[r²SCAN] amorphous Ga2O3, Ga atom (neighbours O at 1.85, 1.87 and 1.91 Å; nearest metal Ga at 2.93 Å; 1.68 Å from the defect) with the most spin in its sphere at an O vacancy (charge +1; the missing O was bonded to 3 Ga; nearest metals Ga at 1.7 Å, Ga at 2.1 Å, Ga at 2.4 Å, Ga at 2.6 Å and Ga at 3.3 Å) (remark: not checked against measurements; a learned potential made the glass; this method's Ga and In couplings were 30 to 70% too small in two measured radicals; the isotropic part lacks core polarization; this form is never the stable one in HSE06): isotropic ⁶⁹Ga hyperfine coupling = 2895 MHz, principal ⁶⁹Ga hyperfine value (smallest in size) = 2815 MHz, principal ⁶⁹Ga hyperfine value (middle in size) = 2818 MHz, principal ⁶⁹Ga hyperfine value (largest in size) = 3053 MHz
[r²SCAN] Ga-Zn-O in the amorphous phase (Ga:Zn at. ratio 2:1), Ga atom (neighbours O at 1.82, 1.83, 1.90 and 1.93 Å; nearest metal Ga at 3.01 Å; 3.19 Å from the defect) at interstitial H (charge 0; as H on metal; nearest metals Zn at 1.7 Å, Zn at 2.8 Å, Ga at 3.2 Å, Ga at 3.3 Å and Ga at 3.4 Å) (remark: a learned potential made the glass; this method's Ga and In couplings were 30 to 70% too small in two measured radicals; the isotropic part lacks core polarization; this form is never the stable one in HSE06): isotropic ⁶⁹Ga hyperfine coupling = -6.2 MHz, principal ⁶⁹Ga hyperfine value (smallest in size) = -5.9 MHz, principal ⁶⁹Ga hyperfine value (middle in size) = -6.3 MHz, principal ⁶⁹Ga hyperfine value (largest in size) = -6.5 MHz
[r²SCAN] InGaZnO₄ quenched into the amorphous state at 3 K ps⁻¹, Ga atom (neighbours O at 1.83, 1.86 and 1.86 Å; nearest metal Zn at 2.88 Å; 1.87 Å from the defect) with the most spin in its sphere at an O vacancy (charge +1; the missing O was bonded to 1 In, 1 Ga and 2 Zn; nearest metals Ga at 1.9 Å, Zn at 2.0 Å, Zn at 2.3 Å, In at 2.5 Å and Zn at 3.0 Å) (remark: not checked against measurements; a learned potential made the glass; this method's Ga and In couplings were 30 to 70% too small in two measured radicals; the isotropic part lacks core polarization; this form is never the stable one in HSE06): isotropic ⁶⁹Ga hyperfine coupling = 1343 MHz, principal ⁶⁹Ga hyperfine value (smallest in size) = 1286 MHz, principal ⁶⁹Ga hyperfine value (middle in size) = 1292 MHz, principal ⁶⁹Ga hyperfine value (largest in size) = 1451 MHz
[LAK on r2SCAN geometries] amorphous Ga-Zn oxide (Ga:Zn = 5:1), Ga atom (neighbours O at 1.80, 1.84, 1.89 and 1.91 Å; nearest metal Ga at 2.88 Å; 3.98 Å from the defect) at interstitial H (charge 0; as H on metal; nearest metals Zn at 1.9 Å, Ga at 1.9 Å, Ga at 2.2 Å, Ga at 2.9 Å and Zn at 2.9 Å) (remark: a learned potential made the glass; the isotropic part lacks core polarization; this form is never the stable one in HSE06): isotropic ⁶⁹Ga hyperfine coupling = 31.4 MHz, principal ⁶⁹Ga hyperfine value (smallest in size) = 26.3 MHz, principal ⁶⁹Ga hyperfine value (middle in size) = 26.7 MHz, principal ⁶⁹Ga hyperfine value (largest in size) = 41.3 MHz
[r²SCAN] Ga-Zn-O in the amorphous phase (Ga:Zn at. ratio 1:1), Ga atom (neighbours O at 1.86, 1.88, 2.01 and 2.14 Å; H at 1.59 Å; nearest metal Ga at 2.86 Å; 1.59 Å from the defect) at an O vacancy holding one H (charge 0; as H on metal; the missing O was bonded to 2 Ga and 1 Zn; nearest metals Ga at 1.9 Å, Ga at 1.9 Å, Zn at 2.0 Å, Ga at 3.6 Å and Ga at 3.6 Å) (remark: not checked against measurements; a learned potential made the glass; it may ionize in a larger cell; this method's Ga and In couplings were 30 to 70% too small in two measured radicals; the isotropic part lacks core polarization; this form is never the stable one in HSE06): isotropic ⁶⁹Ga hyperfine coupling = 550 MHz, principal ⁶⁹Ga hyperfine value (smallest in size) = 533 MHz, principal ⁶⁹Ga hyperfine value (middle in size) = 534 MHz, principal ⁶⁹Ga hyperfine value (largest in size) = 582 MHz
[LAK on r2SCAN geometries] amorphous indium gallium zinc oxide with an atomic ratio of In:Ga:Zn = 1:3:6, Ga atom (neighbours O at 1.81, 1.84 and 1.90 Å; nearest metal Ga at 2.73 Å; 1.64 Å from the defect) with the most spin in its sphere at an O vacancy (charge +1; the missing O was bonded to 2 Ga and 1 Zn; nearest metals Ga at 1.6 Å, Ga at 1.8 Å, Zn at 2.5 Å, Ga at 3.4 Å and Zn at 3.5 Å) (remark: not checked against measurements; a learned potential made the glass; the isotropic part lacks core polarization; this form is never the stable one in HSE06): isotropic ⁶⁹Ga hyperfine coupling = 950 MHz, principal ⁶⁹Ga hyperfine value (smallest in size) = 882 MHz, principal ⁶⁹Ga hyperfine value (middle in size) = 886 MHz, principal ⁶⁹Ga hyperfine value (largest in size) = 1083 MHz
[LAK on r2SCAN geometries] In-Ga-O in the amorphous phase (In:Ga at. ratio 1:5), Ga atom (neighbours O at 1.81, 1.88, 1.90 and 1.91 Å; H at 2.17 Å; nearest metal Ga at 2.90 Å; 2.17 Å from the defect) at interstitial H (charge 0; as H on metal; nearest metals Ga at 2.1 Å, Ga at 2.2 Å, Ga at 2.9 Å, Ga at 2.9 Å and In at 3.1 Å) (remark: a learned potential made the glass; the structure isn't a minimum in HSE06; the isotropic part lacks core polarization; this form is never the stable one in HSE06): isotropic ⁶⁹Ga hyperfine coupling = -89.5 MHz, principal ⁶⁹Ga hyperfine value (smallest in size) = -81.7 MHz, principal ⁶⁹Ga hyperfine value (middle in size) = -92.7 MHz, principal ⁶⁹Ga hyperfine value (largest in size) = -94.2 MHz
[r²SCAN] amorphous indium gallium zinc oxide with an atomic ratio of In:Ga:Zn = 1:3:2, Ga atom (neighbours O at 1.80, 1.87 and 1.90 Å; nearest metal Zn at 2.79 Å; 1.58 Å from the defect) at an O vacancy (charge +1; the missing O was bonded to 1 Ga and 3 Zn; nearest metals Zn at 1.4 Å, Ga at 1.6 Å, Ga at 3.2 Å, Zn at 3.2 Å and Ga at 3.6 Å) (remark: not checked against measurements; a learned potential made the glass; this method's Ga and In couplings were 30 to 70% too small in two measured radicals; the isotropic part lacks core polarization; this form is never the stable one in HSE06): isotropic ⁶⁹Ga hyperfine coupling = 933 MHz, principal ⁶⁹Ga hyperfine value (smallest in size) = 873 MHz, principal ⁶⁹Ga hyperfine value (middle in size) = 876 MHz, principal ⁶⁹Ga hyperfine value (largest in size) = 1050 MHz
[HSE06 on r2SCAN geometries] amorphous In-Ga-Zn oxide (In:Ga:Zn = 1:1:2), Ga atom (neighbours O at 1.82, 1.82, 1.87 and 1.88 Å; nearest metal Zn at 3.04 Å; 3.81 Å from the defect) at an O vacancy (charge +1; the missing O was bonded to 1 In, 1 Ga and 2 Zn; nearest metals In at 1.6 Å, Zn at 2.3 Å, Zn at 2.5 Å, Ga at 2.7 Å and Zn at 3.5 Å) (remark: not checked against measurements; a learned potential made the glass; this method's Ga and In couplings were 30 to 70% too small in two measured radicals; the isotropic part lacks core polarization; this form is never the stable one in HSE06): isotropic ⁶⁹Ga hyperfine coupling = -23.4 MHz, principal ⁶⁹Ga hyperfine value (smallest in size) = -23.0 MHz, principal ⁶⁹Ga hyperfine value (middle in size) = -23.2 MHz, principal ⁶⁹Ga hyperfine value (largest in size) = -23.9 MHz